According to r2SCAN+rVV10, Cs2MgTiO4 (space group Pca21) has a mass per unit volume of 4.48 g/cc, an energy above the convex hull of competing phases of 24 meV/atom and a cohesive energy per atom of 5.20 eV per atom. At the r2SCAN meta-GGA level, Cu$_{2}$LiSi (space group Fm-3m) shows a bulk modulus of 117 GPa. According to r2SCAN meta-GGA, a (11-20) slab of Ca$_{7}$F$_{48}$GeTe$_{8}$ (space group R3m) (remark: perhaps lowered by a distortion) has a surface energy of 0.3 J m⁻². According to r2SCAN, with faces that a learned potential relaxed and DFT didn't, Co$_{4}$NbTe$_{4}$ (space group I4/m) has a nanoparticle formation energy ΔE$_{f}$ at a size of 5 nm, using slab models relaxed only with a machine-learned interatomic potential of -0.058 eV per atom. According to r2SCAN meta-GGA, NaSr3Hf2Ta3N10 (space group C2) has a mass per unit volume of 8.36 g/cc, an energy above the convex hull of competing phases of 43 meV/atom and a cohesive energy per atom of 6.18 eV per atom. At the HSE06 hybrid DFT level, Li$_{2}$N$_{2}$Zr (space group P-3m1) shows a calculated minimum direct band gap of 3.54 eV and a calculated E$_{g}$^SOC of 2.76 eV. At the r2SCAN+U level, Mo2O3 (space group Pbcn) shows a calculated minimum direct band gap of 3.34 eV. At the r2SCAN meta-GGA level, O$_{8}$Sn$_{3}$Zr (space group Pmn2$_{1}$) shows a bulk modulus of 208 GPa. According to r2SCAN meta-GGA, BBi$_{2}$Hf$_{3}$Ti$_{3}$ (space group P-62m) has an average volume per atom of 19 Å3/atom. At the r2SCAN meta-GGA level, Au$_{2}$GaSc (space group P6$_{3}$/mmc) shows a mass per unit volume of 11.45 g/cc, a cohesive energy per atom of 4.09 eV per atom and a total density of states (TDOS) at E$_{F}$ of 0.52 per eV per atom. At the r2SCAN+rVV10 level, ordered Cs$_{2}$Mg$_{0.5}$Cd$_{2.5}$TeS$_{3}$ (space group P2$_{1}$) shows a magnetic moment of 0.0 μB/atom. At the r2SCAN meta-GGA level, BaGaOZn (space group P4/nmm) shows a mass per unit volume of 6.14 g/cc, an energy above the convex hull of competing phases of 60 meV/atom, a cohesive energy per atom of 3.70 eV per atom and a total density of states (TDOS) at E$_{F}$ of 0.16 per eV per atom. At the r2SCAN meta-GGA level, Mg12Pt9Zn4 (space group F-43m) shows an average volume per atom of 17 Å3/atom. At the r2SCAN meta-GGA level, Al$_{4}$Fe$_{13}$Si$_{9}$ (space group P4/m) shows a ΔE$_{f}$ of -0.3 eV per atom. According to r2SCAN+rVV10, a (101) slab of GeRhRuTe$_{3}$ (space group P2$_{1}$) has an E$_{vac}$ − E$_{F}$ of 4.8 eV. According to HSE06 hybrid DFT, La3CuSnS7 (space group P63) has a calculated minimum direct band gap of 2.89 eV and a calculated E$_{g}$^SOC of 2.85 eV. According to r2SCAN meta-GGA, a (10-1) slab of CaMgO$_{6}$SrTe (space group Pc) has a surface energy of 1.4 J m⁻². According to r2SCAN meta-GGA, AuBr$_{28}$C$_{15}$Hf$_{30}$SbTe (space group Cm) has a mass per unit volume of 7.64 g/cc, an energy above the convex hull of competing phases of 34 meV/atom, a cohesive energy per atom of 5.90 eV per atom and a total density of states (TDOS) at E$_{F}$ of 0.10 per eV per atom. According to r2SCAN meta-GGA, a neutral vacant Nb site in Nb$_{4}$O$_{5}$ (space group P4$_{2}$/nmc) has a change in net spin moment caused by a single vacancy of 1 Bohr magnetons. According to r2SCAN meta-GGA, KCuU2V2O12 (space group P21/c) has an average volume per atom of 18 Å3/atom. At the GGA-PBEsol level, CdF$_{6}$Mg$_{2}$ (space group P4$_{2}$/mnm) shows a calculated minimum direct band gap of 4.95 eV. At the r2SCAN meta-GGA level, LiSr2IrO6 (space group I4/m) shows an energy cost of O$_{2}$ loss of 0.93 eV per molecule. According to r2SCAN meta-GGA, Fe7Cu6Si3 (space group P4/mmm) (remark: the magnetic order is undecided) has a largest local moment of 2.78 Bohr magnetons, a μ_0M_s of 0.00 T, an abs(P(E$_{F}$)) of 0.00 % and an E(lowest non-FM order) − E(FM) of -2 meV per magnetic atom. At the r2SCAN meta-GGA level, O$_{6}$V$_{2}$Zn (space group P-1) shows a mass per unit volume of 4.36 g/cc, an energy above the convex hull of competing phases of 10 meV/atom and a cohesive energy per atom of 5.42 eV per atom. Experiment gives O6V2Zn (C2) a density of 4.38 g/cm³ (single crystal, X-ray density). At the r2SCAN meta-GGA level, the (101) surface of NdGaN2 (space group I-42d) shows a surface energy of 1.3 J m⁻². According to r2SCAN meta-GGA, the (110) surface of AgBiCu15Ga8Al7Te32 (space group P1) has a surface energy of 0.3 J m⁻². At the r2SCAN meta-GGA level, Al$_{4}$C$_{4}$Th (space group I4/m) shows a mass per unit volume of 5.72 g/cc, an energy above the convex hull of competing phases of -28 meV/atom and a cohesive energy per atom of 5.97 eV per atom. According to r2SCAN meta-GGA, Ca$_{2}$NiO$_{6}$Te (space group P2$_{1}$/c) has a mass per unit volume of 5.20 g/cc, an energy above the convex hull of competing phases of -12 meV/atom and a cohesive energy per atom of 4.96 eV per atom. At the GGA-PBEsol level, Hf$_{2}$KN$_{5}$Zr$_{2}$ (space group R-3m) shows an average surface energy of the equilibrium crystal shape of 0.98 J m⁻², a fractional area of the dominant set of symmetry-equivalent faces on the Wulff polyhedron of 54 %, an ECS flatness of 2.39, an elongation of the Wulff polyhedron of 1, a degree of sphericity of the equilibrium crystal habit of 0.74 and an E$_{f}$ of a 5 nm nanoparticle of -1.527 eV per atom. At the r2SCAN meta-GGA level, Al$_{2}$Ru$_{2}$Si (space group I4/mmm) shows an average volume per atom of 13 Å3/atom. According to r2SCAN meta-GGA, Au$_{8}$Ba$_{3}$Pt$_{7}$ (space group Cmmm) has a ΔE$_{f}$ of -0.6 eV per atom. According to r2SCAN+D4, Bi$_{3}$F$_{13}$I$_{2}$Sb$_{2}$ (space group Cc) has a shear modulus μ of 17 GPa and a Young's modulus of 42 GPa.